Simulation summary

HfF<sub>4</sub>(100) facet, reaction Hf* + 4 F* + 4 SiI4(g) → Hf vacancy + HfI4(g) + 4 SiFI3(g) at a top Hf atom (originally bonded to 6 F), 1.52 nm² cell / ωB97M-V//r2SCAN+rVV10 (remark: r2SCAN+rVV10 missed its lab check on which materials etch) / energy change of the overall reaction per etched atom: 2.75 eV
the reaction SiF* → F* + Si* on Ni/Si-terminated NiSi(010) (axes b < a < c) / r2SCAN+rVV10//rev-vdW-DF2 (remark: the same calculation in rev-vdW-DF2 missed its lab check) / activation barrier relative to the adsorbed reactant: 0.84 eV
electron-induced cleavage of a free ScI<sub>2</sub>(OH) molecule into neutral ScI<sub>2</sub>, the OH⁺ fragment ion and 2 outgoing electrons / r2SCAN-D4//ωB97X-D3(BJ) (remark: not checked against measurements) / 0 K thermochemical threshold energy: 18.55 eV
amorphous In-Ga-Zn oxide (In:Ga:Zn = 2:2:1), O atom (bonded to 1 In and 2 Ga at 1.87 to 2.33 Å), defect-free, quenched sample 3 / LAK on r2SCAN geometries (remark: such values missed their lab check; a learned potential made the glass) / oxygen-17 quadrupolar coupling C_Q: 3.56 MHz
gaseous Mg(iPr)Cl, name: chloro(isopropyl)magnesium / ωB97M-V//ωB97X-D3(BJ) / Mg 3s AO contribution to the excess-electron MO (optimized anion): 51 % / C 2p AO contribution to the excess-electron MO (optimized anion): 10 % / excess-electron orbital weight outside the occupied free-atom shells (relaxed anion): 30 % / RMS orbital radius of the additional electron in the relaxed negative ion: 2.6 Å
gaseous NiPr, name: isopropylnitrene / ωB97M-V//ωB97X-D3(BJ) / ground state multiplicity M: 3
CuAl2 (I4/mcm), Ta on Cu's site / r²SCAN / relaxation volume V<sub>rel</sub> calculated with a supercell of 192 lattice sites: 15.7 Å³ / d<sub>min</sub>(defect–Cu): 2.48 Å / Bader charge on the Ta point-defect atom: -1.37 e
bare bixbyite In2O3(111), reaction In* + 3 HCl(g) + 2 pyridine(g) → In vacancy holding 3 H + InCl3(py)2(g) (py = pyridine) at a top In atom (originally bonded to 5 O), 1.78 nm² cell / RPBE//r2SCAN+rVV10 (remark: not checked against measurements) / energy change of the overall reaction per etched atom: -2.88 eV
bare TiN(100), N atom (bonded to N and 2 Ti of the surface) of reacted NF3 (split into N (on N and Ti) and 3 × F (on Ti)), coverage 0.86 per nm² / r2SCAN ΔSCF on r2SCAN+rVV10 geometries (remark: not checked against measurements; other products may be lower) / N 1s chemical shift from nitrogen bonded to 3 F in the free NF<sub>3</sub> molecule, vacuum-referenced by adding the adsorbate-free surface's work function: -14.49 eV / N 1s BE shift due to initial-state effects, relative to N with bonds to 3 F in NF<sub>3</sub> vapor, with the adsorbate-free surface's WF added: -9.07 eV / screening contribution to the N 1s binding energy shift with respect to N bound to 3 F in gaseous NF<sub>3</sub>, with the work function of the adsorbate-free surface added: -5.42 eV
a shorted capacitor of wurtzite Al0.67Sc0.33N (0001) between Pt(111) electrodes, 8 cation planes thick, ordered alloy with zigzag chains of the rarer cation, fcc Pt strained to fit the film, abrupt single-domain model, with 1/3 N added for each outermost cation at its top interface, at the bottom electrode / spin-polarized r2SCAN+rVV10 on geometries relaxed without spin (remark: the same calculation in r2SCAN+rVV10 missed its lab check; includes any change in the interface's bonding) / electron barrier with polarization pointing away from the electrode minus that with it pointing toward the electrode: -0.31 eV
decomposition of surface-bound HCN to surface-bound CH and N on Ir(111) with 3.9 coadsorbed C atoms per nm², 1.03 nm² cell / RPBE//rev-vdW-DF2 (remark: the barrier may be too high, as the path starts above the reactants' lowest state; the layer rearranges into a higher form than its reference, and a lower one may exist; the search may have missed a lower arrangement of the layer) / activation barrier relative to the adsorbed reactant: 1.68 eV / activation barrier for the back reaction starting from separately adsorbed products: 1.73 eV / transition-state energy relative to the gas-phase reactant: 1.24 eV / transition-state energy relative to that on the clean surface, both referenced to the gas phase: 1.00 eV
InGaZnO<sub>4</sub> (amorphous, low density, 5.24 g/cm³), O atom (bonded to 2 In and 2 Zn; 3.67 Å from the defect) (the higher in coupling of 2 such) at interstitial H (charge +1; as a hydroxyl; nearest metals Zn at 2.5 Å, Zn at 2.5 Å, In at 2.8 Å, In at 2.8 Å and Ga at 2.9 Å) / LAK on r2SCAN geometries (remark: such values missed their lab check; a learned potential made the glass; includes a lasting rearrangement of the glass) / oxygen-17 quadrupolar coupling C_Q: 2.66 MHz
Mo 2-mer on Si(111) with a complete CH<sub>3</sub> termination of one CH<sub>3</sub> on every top Si atom, lowest flat-lying form / r2SCAN+rVV10 / shortest intracluster Mo–Mo distance: 2.01 Å / nearest-neighbour distance to surface H: 2.62 Å / Q<sub>Bader</sub> of the cluster: 0.07 e / sum of the Hirshfeld spin moments of the cluster atoms: 0.0 Bohr magnetons / binding energy of the cluster to the surface, relative to the free cluster in the same frozen geometry (positive if bound): 0.37 eV
reaction 2 Ru(chd)(CO)3(g) + 3 SiH2I2(g) → Ru2Si3(s) + 2 chd(g) + 6 CO(g) + 3 H2(g) + 3 I2(g), chd: 1,3-cyclohexadiene / RPBE//rev-vdW-DF2 (remark: this method missed its lab check, putting depositions too far uphill) / ΔE<sub>el</sub> for the reaction: 5.77 eV / reaction Gibbs energy at 200 °C with all gaseous species at partial pressures of 1 bar: -0.31 eV / reaction Gibbs energy at 300 °C with all gaseous species at partial pressures of 1 bar: -1.46 eV / reaction Gibbs energy at 400 °C with all gaseous species at partial pressures of 1 bar: -2.60 eV
amorphous 2:1:1 indium-gallium-zinc oxide, O atom (bonded to 1 In, 1 Ga and 1 Zn; 2.76 Å from the defect) at an O vacancy holding one H (charge +1; as H on metal; the missing O was bonded to 2 In, 1 Ga and 1 Zn; nearest metals In at 2.1 Å, Zn at 2.2 Å, In at 2.2 Å, Ga at 2.5 Å and Zn at 3.0 Å) / r²SCAN (remark: not checked against measurements; a learned potential made the glass; without the cell's charged background, about 0.2 eV higher per unit of positive charge; with the core hole its sign may differ) / ΔE<sub>B</sub>(O 1s, initial state) with respect to the pristine-film O average: 0.49 eV / initial-state oxygen 1s core-electron binding energy minus that of the same atom without the defect: 0.14 eV
clean Ru(0001) surface, reaction Ru(chd)(CO)3 → C9H7O3Ru* + H* (by C-H scission; Ru(chd)(CO)3 = tricarbonyl(1,3-cyclohexadiene)ruthenium) at a full inhibitor layer of butanethiol (bound by BuSH → C4H9S* + ½ H2; 5.7 per nm²), 1.57 nm² cell, gas at 10 Pa / transition-state theory on rev-vdW-DF2//r2SCAN+rVV10 (remark: not checked against measurements; from a constrained structure, not a true saddle; the final products' energy is unknown; with estimated vibrations) / log10 of net reaction events per site per second at 150 °C, disregarding competing reactions: -70.5 / log10 of net reaction events per site per second at 250 °C, disregarding competing reactions: -57.8 / log10 of net reaction events per site per second at 350 °C, disregarding competing reactions: -49.2